Within PET-MAD-S 1.6 (machine-learned potential), CuHfN2 [I41/amd] is found to have an elastic constant C44 of 85.67 GPa, a Poisson's ratio (Hill average) of 0.293, a longitudinal speed of sound in a polycrystal of 5.762 km/s, a transverse speed of sound in a polycrystal of 3.117 km/s and an elastic Debye temperature of 462.3 K.

Within HSE06, Ni12AlP3 [P4/mmm] (+1.6% biaxial strain in the (100) plane) is found to have a computed band gap of 0.00 eV.

3R-AgInO2 (+2.25% shear deformation between [1-100] and [11-20]) was studied in PBEsol, where its energy relative to the unstrained cell equals 1.197 meV/atom and its shear stress equals 1.104 GPa.

Within PBEsol, full-Heusler Co2MnSb is found to have a net magnetic moment of 1.48 μB per atom.

BiNbO6Sr2 [C2/m] was studied in r2SCAN, where its mean electron effective mass equals 0.50 electron masses.

Within r²SCAN-L, CoCuPt4Ru2 [P4/mmm] (-1.5% biaxial strain in (001), no Poisson relaxation) is found to have a net magnetic moment of 0.53 μB per atom.

Ga5N4Sb [R3m] was studied in PET-MAD-S 1.6 (machine-learned potential), where its formation energy equals -0.43 eV per atom.

Within r2SCAN, CsTcF6 [R-3m] is found to have a density of 3.993 g/cm³, a mean distance to the nearest neighbour of 2.043 Å, a shortest distance from F to its first shell of neighbours of 1.877 Å and a longest distance from F to its first shell of neighbours of 1.877 Å.